DFT results

trigonal MoN4 (space group P312) was studied in r2SCAN meta-GGA, where its volumetric mass density equals 3.53 g/cc, its energy relative to competing phases equals 432 meV/atom, its E_coh equals 4.80 eV/atom and its N(EF) equals 0.24 per eV per atom.
Co3Si5 (space group P-4n2) was studied in r2SCAN meta-GGA, where its volumetric mass density equals 5.59 g/cc, its energy relative to competing phases equals 324 meV/atom, its E_coh equals 4.79 eV/atom and its N(EF) equals 0.55 per eV per atom.
Within r2SCAN+U, clinopyroxene CaMnSi2O6 is found to have a volumetric mass density of 3.54 g/cc and an energy relative to competing phases of 0 meV/atom. Experimentally, it has a density of 3.52 g/cm³ (johannsenite).
monoclinic Li5AlTc8N16 (space group C2/m) was studied in r2SCANh, where its volumetric mass density equals 6.34 g/cc and its energy relative to competing phases equals 47 meV/atom.